{"compound": "Ba2FeO6U", "space_group": "Fm-3m", "system": "S_i center", "method": "r²SCAN+U", "change of the cell's net moment with one S atom added [μB]": 0.00}
{"compound": "Mn3CoSi4", "space_group": "R3", "system": "interstitial S", "method": "r2SCAN", "change of the cell's net moment with one S atom added [μB]": -2.56}
{"compound": "CaGdO2", "space_group": "R-3m", "system": "interstitial S", "method": "r2SCAN", "change of the cell's net moment with one S atom added [μB]": 0.06}
{"compound": "Cl8Cs2Sr3", "space_group": "C2/m", "system": "S_i center", "method": "r²SCAN+rVV10", "change of the cell's net moment with one S atom added [μB]": 0.00}
{"compound": "Sc2CuGa8", "space_group": "P4/mmm", "system": "interstitial S", "method": "r2SCAN", "change of the cell's net moment with one S atom added [μB]": 0.00}